The reaction O-H* + Mn(EtCp)2 → O-Mn(EtCp)* + EtCpH (first ligand exchange) on hydroxylated monoclinic HfO2(-111) with 2.3 terminal and 2.3 bridging OH/nm² (1.31 nm² cell) was studied in HSE06-D3(BJ)//r²SCAN+rVV10 (remark: not checked against measurements; a bond of the adsorbed molecule has already changed; the gas's spin state is unsure), where its precursor-state adsorption energy before reaction (negative = bound) equals -2.00 eV.

The reaction S-S + NH3 → S-NH2 + H-S of one molecule with one S-S bond in amorphous GeS2 (lowest found in a search over such bonds) was studied in PBE0-D3(BJ) on r²SCAN+rVV10 geometries (remark: the same calculation in r2SCAN+rVV10 missed its lab check on reaction energies; a learned potential made the glass), where its reaction energy relative to the gas-phase molecule and the pristine glass (negative = exothermic) equals -0.48 eV.

Within RPBE//r²SCAN+rVV10, the reaction Zr* + 4 F* + 2 SiI4(g) → Zr vacancy + ZrF2I2(g) + 2 SiFI3(g) at a top Zr atom (originally bonded to 6 F) on (-111) surface of β-ZrF4 (1.80 nm² cell) (remark: r2SCAN+rVV10 missed its lab check on which materials etch) is found to have an overall reaction energy per atom removed of 0.28 eV.

Within r²SCAN+rVV10//rev-vdW-DF2, the reaction Ru(Me-amd)2(CO)2* → Ru(Me-amd)2(CO)* + CO* on Ru(10-15) precovered with 5.9 CH3 per nm² (1.69 nm² cell, Me-amd: N,N'-dimethylacetamidinate) (remark: the same calculation in rev-vdW-DF2 missed its lab check on clean surfaces' barriers; the layer rearranges into a higher form than its reference, and a lower one may exist; the saddle has no imaginary mode on a rigid slab; the search may have missed a lower arrangement of the layer) is found to have a transition-state energy relative to the adsorbed reactant of 0.54 eV.

[TiO(C6H5O3)(OH)3]²⁻(aq) (distorted octahedral, singlet, ligand bound by 1 carbonyl O and 1 phenolic O; ligand, in any protonation state: maltolate) was studied in B3LYP-D4/C-PCM with no outer waters, where its O–H distance for the bond involving the most positive hydrogen atom equals 0.967 Å, its zero-point energy equals 371.8 kJ mol⁻¹ and its coordination number of titanium equals 6.

the reaction of Ir(CH2CHCH2)(CO)3(g) with 9 H2O(g) to give Ir(s), 6 CO2(g) and 23/2 H2(g) was studied in r²SCAN+rVV10//rev-vdW-DF2 (remark: this method missed its lab check, putting depositions too far uphill), where its ΔE_elec of reaction equals 3.05 eV, its ΔrG at 200 °C, pi = 1 bar for every gas equals -2.46 eV, its ΔrG at 300 °C, pi = 1 bar for every gas equals -3.20 eV and its ΔrG at 400 °C, pi = 1 bar for every gas equals -3.96 eV.

Within RPBE, W (Pm-3n) (A15 structure, in tension along [110], other stresses relaxed) (remark: the same calculation in r2SCAN missed its lab check; in r2SCAN an instability sets in before the peak) is found to have a theoretical tensile strength, taken at the first true-stress peak of 32.7 GPa.

N migration by the interstitial mechanism in Ti (P63/mmc) (in the slowest direction, along [001]) was studied in RPBE + harmonic transition-state theory on rescaled r²SCAN geometries and vibrations (remark: the same calculation in r2SCAN missed its lab check on diffusivities), where its common logarithm of the diffusion constant in m² s⁻¹ at 100 °C equals -36.6, its common logarithm of the diffusion constant in m² s⁻¹ at 400 °C equals -22.9, its common logarithm of the diffusion constant in m² s⁻¹ at 800 °C equals -16.6, its diffusion activation energy Q (from the slope of the Arrhenius plot at 400 °C) equals 2.28 eV and its base-10 logarithm of the Arrhenius prefactor for diffusion in m²/s at 400 °C equals -5.9.

Within r²SCAN+rVV10, a C atom (bonded to 3 H and N) of intact adsorbed HNEtMe on Cu(111) (clean surface) (coverage 1.14 per nm²) is found to have a smallest bond length d(C–H) of 1.09 Å, a d_max(C–H) of 1.10 Å, a r(C-N) of 1.47 Å and a z coordinate relative to the highest non-hydrogen atom of the slab without adsorbate of 3.0 Å.

A C atom (in C2H5S; bonded to 2 H, C and S) of reacted EtSH (split into C2H5S (on Zn) and H2O (with OH from the slab, with no bond to the surface)) on hydroxylated wurtzite ZnO(10-10) with 3.0 terminal OH, 3.0 bridging OH and 3.0 H2O per nm² (coverage 0.75 per nm²) was studied in PBEsol ΔSCF on r²SCAN+rVV10 geometries (remark: not checked against measurements; other products may be lower), where its C 1s chemical shift relative to C bonded to 2 H, C and S in gas-phase ethyl mercaptan equals -1.91 eV.

Within HSE06, N on O's site next to N on O's site in InGaZnO4 (P2/m) (Ga and Zn ordered in rows, charge -1, spin 1/2, on the O site with 2 Ga and 2 Zn at a mean 2.03 Å and the O site with 2 Ga and 2 Zn at a mean 2.03 Å, about C1 symmetry, nucleus: N with 2 Ga at 1.91 to 1.94 Å and 1 Zn at 1.98 Å, part of the defect and with the most spin) is found to have a nitrogen-14 hyperfine interaction tensor eigenvalue closest to zero of -8.11 MHz, a nitrogen-14 hyperfine interaction tensor eigenvalue with the middle absolute value of -8.27 MHz, a largest-magnitude principal value of the ¹⁴N hyperfine tensor of 108 MHz and a core contribution to A_iso(¹⁴N) of -39.8 MHz.

Within r²SCAN with a full core hole, an O atom (of a hydroxyl; neighbours Ga at 1.89 Å (which has 4 O), Ga at 1.97 Å (5 O); H at 0.984 Å; 0.98 Å from the defect) at interstitial H (charge +1; as a hydroxyl; nearest metals Ga at 2.3 Å, Ga at 2.4 Å, In at 2.8 Å, Ga at 2.9 Å and In at 3.0 Å) in amorphous oxide with a metal composition of In:Ga:Zn = 1:2:1 (1 eV broadening, energy scale calibrated to ZnO's measured peak) (remark: such values missed their lab check; a learned potential made the glass; includes a lasting rearrangement of the glass) is found to have a photon energy at which the O K-edge absorption cross section first reaches 0.25 Mb of 534.19 eV, a center of gravity of the O K-edge absorption from 528 to 548 eV of 539.30 eV, an O K-edge XAS peak position (1st of 2 peaks) of 537.3 eV and an energy of the 2nd of 2 maxima in the oxygen K-edge X-ray absorption spectrum of 542.2 eV.